Computed values

Q: What does r2SCAN give for CsLa(SeO3)2 (space group C2/c)?
A: The electron mass (at 16° from the normal to the bc plane) is 1.2 m_e, the electron mass (at 16° from c) is 4.4 m_e and the electron mass (along b) is 9.6 m_e.

Task: estimate the r²SCAN+rVV10 result for C11H18Cl2N4OPdS (space group P-1).
Answer: electron mass (at 8° from [110]) 1.6 m_e and electron mass (at 12° from [1−10]) 8.0 m_e

Task: estimate the r2SCAN result for NaHf2N3 (space group Cmcm).
Answer: electron mass (along b) 0.21 m_e, electron mass (along c) 0.24 m_e and electron mass (along a) 2.5 m_e

Q: What does r2SCAN give for NaTaTeO6 (space group P-31c)?
A: The electron mass (in the ab plane) is 0.56 m_e and the electron mass (along c) is 7.2 m_e.